First-principles data

- low-density a-InGaZnO4 model with ρ = 4.75 g·cm⁻³, Ga atom (neighbours O at 1.83, 1.83, 1.84 and 1.86 Å; nearest metal In at 2.98 Å; 3.48 Å from the defect) at interstitial H (charge 0; as H on metal; nearest metals Zn at 1.6 Å, Ga at 3.5 Å, Ga at 4.1 Å, Ga at 4.2 Å and In at 4.4 Å): LAK on r2SCAN geometries (remark: a learned potential made the glass; this form is never the stable one in HSE06) site-projected s spin magnetisation (PAW sphere) -0.002 electrons, p-projected spin density integrated over the atomic PAW sphere -0.002 electrons, d-orbital spin population in the atom's PAW sphere 0.003 electrons
- amorphous phase of In-Ga-Zn-O with 1:2:1 cation stoichiometry, In atom (neighbours O at 2.09, 2.09, 2.15, 2.18, 2.24 and 2.34 Å; nearest metal Ga at 2.96 Å; 5.2 Å from the defect) at an O vacancy (charge +1; the missing O was bonded to 1 In and 2 Ga; nearest metals Ga at 1.7 Å, In at 2.7 Å, Ga at 2.9 Å, Ga at 3.0 Å and Zn at 3.1 Å): r2SCAN (remark: a learned potential made the glass; this form is never the stable one in HSE06) site-projected s spin magnetisation (PAW sphere) 0.001 electrons, p-projected spin density integrated over the atomic PAW sphere 0.001 electrons, d-orbital spin population in the atom's PAW sphere 0.001 electrons
- amorphous phase of In-Ga-Zn-O with 2:1:2 cation stoichiometry, H atom (neighbours Ga at 1.75 Å (which has 4 O), Ga at 1.87 Å (4 O); nearest O at 2.56 and 2.60 Å) at an O vacancy holding one H (charge 0; as H on metal; the missing O was bonded to 2 In and 1 Ga; nearest metals Ga at 1.6 Å, In at 1.8 Å, In at 3.2 Å, Ga at 3.2 Å and Zn at 3.5 Å): HSE06 on r2SCAN geometries (remark: a learned potential made the glass; this form is never the stable one in HSE06) site-projected s spin magnetisation (PAW sphere) 0.026 electrons
- non-crystalline Ga-Zn oxide of metal composition Ga:Zn = 5:1, Ga atom (neighbours O at 1.85, 1.86, 1.91 and 1.96 Å; nearest metal Ga at 2.78 Å; 1.59 Å from the defect) at an O vacancy (charge +1; the missing O was bonded to 2 Ga and 1 Zn; nearest metals Ga at 1.6 Å, Ga at 1.7 Å, Zn at 2.2 Å, Ga at 2.9 Å and Ga at 3.2 Å): HSE06 on r2SCAN geometries (remark: a learned potential made the glass; this form is never the stable one in HSE06) site-projected s spin magnetisation (PAW sphere) 0.045 electrons, p-projected spin density integrated over the atomic PAW sphere 0.047 electrons, d-orbital spin population in the atom's PAW sphere 0.014 electrons
- amorphous phase of In-Ga-Zn-O with 1:3:2 cation stoichiometry, O atom (neighbours Ga at 1.84 Å (which has 4 O), Ga at 1.88 Å (3 O), Ga at 2.18 Å (5 O); 2.96 Å from the defect) at an O vacancy (charge +1; the missing O was bonded to 3 Ga; nearest metals Ga at 1.7 Å, Ga at 1.9 Å, Ga at 2.2 Å, Ga at 3.4 Å and Ga at 3.5 Å): LAK on r2SCAN geometries (remark: a learned potential made the glass; this form is never the stable one in HSE06) site-projected s spin magnetisation (PAW sphere) 0.006 electrons, p-projected spin density integrated over the atomic PAW sphere 0.088 electrons
- non-crystalline Ga-Zn oxide of metal composition Ga:Zn = 1:2, Ga atom (neighbours O at 1.81, 1.83, 1.86 and 1.87 Å; nearest metal Zn at 2.82 Å; 4.49 Å from the defect) at an O vacancy (charge +1; the missing O was bonded to 4 Zn; nearest metals Zn at 1.8 Å, Zn at 2.2 Å, Zn at 2.2 Å, Zn at 2.5 Å and Zn at 3.3 Å): LAK on r2SCAN geometries (remark: a learned potential made the glass; it may ionize in a larger cell; this form is never the stable one in HSE06) site-projected s spin magnetisation (PAW sphere) 0.004 electrons, p-projected spin density integrated over the atomic PAW sphere 0.002 electrons, d-orbital spin population in the atom's PAW sphere 0.000 electrons
- amorphous phase of In-Ga-Zn-O with 1:3:6 cation stoichiometry, Zn atom (neighbours O at 1.85, 1.90 and 1.99 Å; nearest metal Zn at 2.95 Å; 2.43 Å from the defect) at an O vacancy (charge +1; the missing O was bonded to 1 In, 1 Ga and 1 Zn; nearest metals In at 2.1 Å, Ga at 2.2 Å, Zn at 2.4 Å, Zn at 3.2 Å and Ga at 3.2 Å): HSE06 on r2SCAN geometries (remark: a learned potential made the glass; it may ionize in a larger cell; this form is never the stable one in HSE06) site-projected s spin magnetisation (PAW sphere) 0.003 electrons, p-projected spin density integrated over the atomic PAW sphere 0.006 electrons, d-orbital spin population in the atom's PAW sphere 0.006 electrons
- non-crystalline In-Zn oxide of metal composition In:Zn = 5:1, O atom (neighbours Zn at 1.93 Å (which has 4 O), In at 2.08 Å (5 O), In at 2.30 Å (6 O); 2.66 Å from the defect) at an O vacancy (charge +1; the missing O was bonded to 3 In; nearest metals In at 2.0 Å, In at 2.0 Å, In at 2.3 Å, Zn at 3.4 Å and Zn at 3.5 Å): LAK on r2SCAN geometries (remark: a learned potential made the glass; it may ionize in a larger cell; this form is never the stable one in HSE06) site-projected s spin magnetisation (PAW sphere) 0.006 electrons, p-projected spin density integrated over the atomic PAW sphere 0.059 electrons
- non-crystalline In-Ga oxide of metal composition In:Ga = 1:1, In atom (neighbours O at 2.04, 2.05, 2.11 and 2.14 Å; nearest metal Ga at 3.37 Å; 4.79 Å from the defect) at an O vacancy (charge +1; the missing O was bonded to 3 Ga; nearest metals Ga at 1.9 Å, Ga at 2.2 Å, Ga at 2.2 Å, Ga at 3.3 Å and In at 3.3 Å): r2SCAN (remark: a learned potential made the glass; it may ionize in a larger cell; this form is never the stable one in HSE06) site-projected s spin magnetisation (PAW sphere) 0.006 electrons, p-projected spin density integrated over the atomic PAW sphere 0.002 electrons, d-orbital spin population in the atom's PAW sphere 0.002 electrons
- non-crystalline In-Ga oxide of metal composition In:Ga = 1:5, O atom (neighbours Ga at 1.86 Å (which has 4 O), Ga at 1.87 Å (3 O), Ga at 1.99 Å (4 O); 3.68 Å from the defect) at an O vacancy holding one H (charge 0; as H on metal; the missing O was bonded to 1 In and 2 Ga; nearest metals In at 1.9 Å, Ga at 2.0 Å, Ga at 2.3 Å, Ga at 3.2 Å and Ga at 3.6 Å): HSE06 on r2SCAN geometries (remark: a learned potential made the glass; this form is never the stable one in HSE06) site-projected s spin magnetisation (PAW sphere) 0.009 electrons, p-projected spin density integrated over the atomic PAW sphere 0.079 electrons
- non-crystalline Ga-Zn oxide of metal composition Ga:Zn = 1:5, O atom (neighbours Ga at 1.81 Å (which has 4 O), Zn at 1.91 Å (3 O), Zn at 1.95 Å (4 O); 5.72 Å from the defect) at an O vacancy holding one H (charge 0; as H on metal; the missing O was bonded to 4 Zn; nearest metals Zn at 1.8 Å, Zn at 1.8 Å, Zn at 2.2 Å, Zn at 2.7 Å and Zn at 3.3 Å): HSE06 on r2SCAN geometries (remark: a learned potential made the glass; it may ionize in a larger cell; this form is never the stable one in HSE06) site-projected s spin magnetisation (PAW sphere) 0.002 electrons, p-projected spin density integrated over the atomic PAW sphere 0.035 electrons
- amorphous phase of In-Ga-Zn-O with 3:1:2 cation stoichiometry, In atom (neighbours O at 2.05, 2.13 and 2.18 Å; nearest metal Zn at 2.91 Å; 1.82 Å from the defect) with the most spin in its sphere at an O vacancy (charge +1; the missing O was bonded to 1 In, 2 Ga and 1 Zn; nearest metals In at 1.8 Å, Ga at 2.1 Å, Zn at 2.1 Å, Ga at 2.2 Å and In at 3.8 Å): LAK on r2SCAN geometries (remark: a learned potential made the glass; it may ionize in a larger cell; this form is never the stable one in HSE06) site-projected s spin magnetisation (PAW sphere) 0.192 electrons, p-projected spin density integrated over the atomic PAW sphere 0.100 electrons, d-orbital spin population in the atom's PAW sphere -0.011 electrons
- amorphous Ga2O3, Ga atom (neighbours O at 1.84, 1.85, 1.86 and 1.95 Å; nearest metal Ga at 2.94 Å; 2.07 Å from the defect) at an O vacancy (charge +1; the missing O was bonded to 4 Ga; nearest metals Ga at 1.7 Å, Ga at 2.1 Å, Ga at 2.2 Å, Ga at 2.3 Å and Ga at 3.3 Å): HSE06 on r2SCAN geometries (remark: a learned potential made the glass; this form is never the stable one in HSE06) site-projected s spin magnetisation (PAW sphere) 0.007 electrons, p-projected spin density integrated over the atomic PAW sphere 0.011 electrons, d-orbital spin population in the atom's PAW sphere 0.009 electrons
- non-crystalline In-Zn oxide of metal composition In:Zn = 1:2, O atom (neighbours Zn at 2.00 Å (which has 4 O), Zn at 2.07 Å (4 O), In at 2.13 Å (3 O), In at 2.22 Å (5 O); 5.96 Å from the defect) at an O vacancy holding one H (charge 0; as H on metal; the missing O was bonded to 4 Zn; nearest metals Zn at 1.7 Å, Zn at 1.8 Å, Zn at 2.3 Å, Zn at 3.2 Å and Zn at 3.4 Å): LAK on r2SCAN geometries (remark: a learned potential made the glass; this form is never the stable one in HSE06) site-projected s spin magnetisation (PAW sphere) 0.006 electrons, p-projected spin density integrated over the atomic PAW sphere 0.064 electrons
- amorphous phase of In-Ga-Zn-O with 1:1:2 cation stoichiometry, O atom (neighbours Zn at 1.86 Å (which has 3 O), Ga at 1.87 Å (4 O), In at 2.27 Å (6 O); 3.2 Å from the defect) at an O vacancy (charge +1; the missing O was bonded to 1 In, 1 Ga and 2 Zn; nearest metals In at 1.8 Å, Zn at 2.4 Å, Zn at 2.4 Å, Ga at 2.7 Å and Zn at 3.4 Å): HSE06 on r2SCAN geometries (remark: a learned potential made the glass; this form is never the stable one in HSE06) site-projected s spin magnetisation (PAW sphere) 0.002 electrons, p-projected spin density integrated over the atomic PAW sphere 0.053 electrons